Calculated properties

| compound | space group | case | experiment | functional | remark | result |
|---|---|---|---|---|---|---|
| tetragonal Ba2ZrSnO6 | P4/mmm | - | - | SevenNet-l3i5 (machine-learned potential) | - | elastic constant C44 84.89 GPa |
| AlNbTe4 | I222 | +6.75% shear strain between [010] and [001] | - | r2SCAN meta-GGA | - | calculated band gap 0.64 eV |
| tetragonal V4NiAs | P4/mcc | - | - | GGA-PBE | - | formation energy -0.13 eV per atom |
| orthorhombic CaMgHfGe2 | Cmmm | +2% biaxial strain parallel to (001), zero out-of-plane strain | - | MACE-MPA-0 (machine-learned potential) | - | energy relative to the unstrained cell 8.310 meV/atom; mean in-plane stress, positive in tension 3.017 GPa |
| GaAlAsSb | P3m1 | - | - | PET-MAD-S 1.6 (machine-learned potential) | - | bulk modulus 56 GPa |
| La3ScO6 | Pm | on the lattice of La3YO6 | - | GGA-PBE | - | calculated smallest direct gap 3.723 eV |
| B1 lanthanum monosulphide | - | +2% biaxial strain parallel to (001), zero out-of-plane strain | - | GGA-PBEsol | - | density of states within about 0.2 eV of the Fermi level 0.620 states/eV per atom; mean Fermi velocity 6.466 10⁵ m/s |
| Ta2O5 | Pmmn | - | Ta2O5 (phase not stated): formation enthalpy = -489 kcal/mol (298 K) | optB88-vdW | - | formation energy -3.15 eV per atom |
| rhombohedral ReCl6 (rhenium(VI) chloride) | R-3 | at 6 GPa | - | DFT-LDA | - | density of states within about 0.2 eV of the Fermi level 0.693 states/eV per atom; largest spin moment on one atom 0.000 μB |
| hexagonal FePd (iron palladium) | P6_3/mmc | - | - | GGA-PBE | - | volume 14.0 Å³ per atom |
| AlBr3 (aluminium tribromide) | - | 2D sheet | - | GGA-PBE | - | electron affinity 2.90 eV |
| tetragonal CdCu2 | I4/mmm | - | - | GGA-PBE | doubtful | mean Fermi velocity 11.20 10⁵ m/s |
| B3NP2 | P3m1 | +1.5% uniaxial strain along [11-20] | - | GGA-PBEsol | - | hole mass (harmonic mean over directions) 0.350 m_e |
| InAlO3 | R3m | - | - | DFT-LDA | - | formation energy -2.78 eV per atom |
| stannite CuZn2GaS4 | - | uniaxial ε_[001] = +2%, ε_⊥ = 0 | - | GGA-PBEsol | - | hole mass (harmonic mean over directions) 0.393 m_e |
| MgMnSSe | R3m | - | - | r2SCAN meta-GGA | not the ground state; doubtful: it includes the strain energy of another functional's geometry | formation energy -1.26 eV per atom |
| AuBr | P42/ncm | - | - | PBE0@PBE | - | calculated smallest direct gap 3.156 eV |
| Co4HfZrSi4 | C2/m | +2% biaxial strain in the (100) plane | - | GGA-PBE | - | lattice constant a 10.22 Å; lattice constant b 3.809 Å; lattice constant c 7.620 Å; density 7.456 g/cm³; mean distance to the nearest neighbour 2.385 Å; shortest distance from Si to its first shell of neighbours 2.247 Å |
| tetragonal Hf3ZrO8 | I-42m | - | - | SevenNet-l3i5 (machine-learned potential) | without LO-TO splitting | highest zone-center phonon 694 cm⁻¹ |
| Ba2CdHgO4 | Pmn21 | - | - | MACE-MPA-0 (machine-learned potential) | without LO-TO splitting | highest zone-center phonon 435 cm⁻¹ |
| monoclinic MnFe2CoB2 | Cm | biaxially strained by +1.6% in the (001) plane | - | GGA-PBE | - | magnetic moment 0.94 μB per atom |
| monoclinic PbGeO2 | Cm | - | - | RPBE | doubtful: it includes the strain energy of another functional's geometry | formation energy -0.88 eV per atom |
| PbZrO3 | Amm2 | -0.8% uniaxial strain along [100] | - | r2SCAN meta-GGA | - | electron effective mass 0.36 electron masses |
| monoclinic Pt4SiGe3 | Pm | - | - | MACE-MPA-0 (machine-learned potential) | - | volume 16.4 Å³ per atom |